Calculated properties

PbCdI4 in P3m1, In-for-Cd substitution (In_Cd), substitution level 1/4
functional: PBE+rVV10L
remark: doubtful: the moment doesn't fit the electron count, so bands are partly filled on this k-mesh
net spin magnetic moment per cell: 0.567 μ_B
largest on-site spin moment: 0.164 μ_B

GeC3O8 in C2, N-for-O substitution (N_O) (site 4 of 4), 6.25% N doping
functional: DFT-PBEsol
net spin magnetic moment per cell: 1 μ_B
largest on-site spin moment: 0.394 μ_B

HfGeTe4 in Cmc21, neutral interstitial Ge (Ge_i), 36-atom simulation cell
functional: PBE+D3(BJ)
remark: doubtful
net spin magnetic moment per cell: 0.168 μ_B
largest on-site spin moment: 0.013 μ_B

WMoS2Se2 in P3m1, neutral Mo-on-Se antisite (Mo_Se) (next to 3 Mo), (0001)-oriented, in-plane biaxial strain of -1.5%, supercell size 24 atoms
functional: DFT-PBE
net spin magnetic moment per cell: 2 μ_B
largest on-site spin moment: 1.942 μ_B